Calculated properties

r2SCAN+rVV10 gives monoclinic Ba3In2As4 (C2/m) a hole effective mass along the b axis of 0.18 m_0, an effective hole mass along a direction 9° from the a axis of 0.59 m_0 and a m* of holes at 9° from the normal to (001) of 3.7 m_0. r2SCAN + spin-orbit coupling gives orthorhombic In3PS3 (Pmn2_1) a valence-band spin splitting of 0.00 meV and a SOC-induced conduction-band spin splitting of 0.00 meV. HSE06 hybrid DFT predicts that orthorhombic BaCr10O15 (Cmce) has a calculated smallest direct band-gap energy E_g,dir of 0.86 eV. r2SCAN meta-GGA predicts that monoclinic FeHf4S8 (C2/m) has a zz component of the Fe electric-field-gradient tensor in its principal axis system of 7.44 ×10²¹ V/m² and an EFG asymmetry parameter η at the Fe site of 0.54. r2SCAN shifted to the HSE06 gap gives monoclinic RbCuAl(PO4)2 (P2_1/c) a static index of refraction (electronic only) of 1.61, an electronic dielectric constant of 2.60, a refractive index at 589 nm of 1.63, a long-wavelength birefringence of 0.033, a birefringence Δn at 589 nm of 0.038 and an Abbe number V_d of 50. r2SCAN+U gives monoclinic MnSbPoO6 (Cc) a zz component of the Mn electric-field-gradient tensor in its principal axis system of -3.77 ×10²¹ V/m², an EFG asymmetry parameter η at the Mn site of 0.72, a modulus of the manganese nuclear quadrupole coupling e²Qq/h of 30.1 MHz, a highest Mn NQR frequency of 8.33 MHz, a zz component of the Sb electric-field-gradient tensor in its principal axis system of 7.90 ×10²¹ V/m² and an EFG asymmetry parameter η at the Sb site of 0.25. r2SCAN+rVV10 predicts that TlMnNpSe3 (P21/m) has a magnetization M of 0.00 μB per atom. r2SCAN meta-GGA gives hexagonal Lu3PtAl3Si2 (P-62m) a DOS at E_F of 0.35 per eV per atom. r2SCAN meta-GGA gives tetragonal Hf2TiRh (P4/mmm) a mean atomic volume of 18.4 Å³ per atom. r2SCAN meta-GGA predicts that K4Li2TiGe4O13 (P4nc) has a B/G of 1.62, a speed of sound (longitudinal) of 5.19 km s⁻¹, a transverse acoustic velocity of 3.02 km s⁻¹, a mean sound velocity v_m of 3.35 km s⁻¹, a Debye characteristic temperature of 409 K and a minimum lattice thermal conductivity of 1.1 W/mK. r2SCAN meta-GGA gives La2Al4O9 (Pbam) a 2p orbital population per O atom (occupied states) of 5.0 and an O 2p-band center vs. VBM (occupied states) of -2.18 eV. r2SCAN+U predicts that tetragonal TlNiTeO6 (P4_2nm) has a 5s orbital population per Te atom (occupied states) of 0.7, a Te 5s-band center vs. VBM (occupied states) of -9.79 eV, a 5p orbital population per Te atom (occupied states) of 1.3, a Te 5p-band center vs. VBM (occupied states) of -5.46 eV, a 2p orbital population per O atom (occupied states) of 5.0 and an O 2p-band center vs. VBM (occupied states) of -2.72 eV. r2SCAN meta-GGA predicts that orthorhombic SrZn2AlGe (Imm2) has a 3d orbital population per Zn atom (occupied states) of 10, a zinc 3d band centre (filled states only, Fermi level at zero) of -7.73 eV, a 3p orbital population per Al atom (occupied states) of 2.8, an aluminum 3p band centre (filled states only, Fermi level at zero) of -3.51 eV, a 4s orbital population per Ge atom (occupied states) of 1.5 and a germanium 4s band centre (filled states only, Fermi level at zero) of -8.89 eV. r2SCAN+rVV10 gives monoclinic Tl2Ac2US6 (C2/m) a magnitude of the spin contribution to the uranium magnetic moment in the presence of SOC of 1.78 Bohr magnetons. r2SCAN meta-GGA gives monoclinic rubidium hydroxide (P2_1/m) a zz component of the Rb electric-field-gradient tensor in its principal axis system of 3.25 ×10²¹ V/m², an EFG asymmetry parameter η at the Rb site of 0.20, a modulus of the rubidium nuclear quadrupole coupling e²Qq/h of 10.5 MHz, a highest Rb NQR frequency of 5.29 MHz, a zz component of the O electric-field-gradient tensor in its principal axis system of 14.7 ×10²¹ V/m² and an EFG asymmetry parameter η at the O site of 0.01. r2SCAN meta-GGA predicts that tetragonal LaYCuZn (P4mm) has a 5d orbital population per La atom (occupied states) of 2.5, a lanthanum 5d band centre (filled states only, Fermi level at zero) of -1.65 eV, a 4f orbital population per La atom (occupied states) of 0.2, a lanthanum 4f band centre (filled states only, Fermi level at zero) of -1.13 eV, a 4d orbital population per Y atom (occupied states) of 2.4 and an yttrium 4d band centre (filled states only, Fermi level at zero) of -1.91 eV.